We ran DFT-r2SCAN on tetragonal GaTcV (P4/mmm, no. 123) and found that its largest atomic moment is 2.07 μB, its magnetisation is 0.00 T, its size of the spin polarisation at Fermi level is 0.00 % and its lead of parallel spins over the best other order is -129 meV per magnetic atom.
We ran DFT-r2SCAN on orthorhombic Os3Mn5 (Cmmm, no. 65) and found that its largest atomic moment is 3.42 μB, its magnetisation is 0.35 T, its size of the spin polarisation at Fermi level is 19 % and its lead of parallel spins over the best other order is -197 meV per magnetic atom.